When the (11-20) face of Ti-Ir-Rh-Al compound TiIr2RhAl4 in #166 (film thickness 8.5 Å) is calculated with HISS (remark: not the ground state), the net magnetization is 0.06 μB/atom.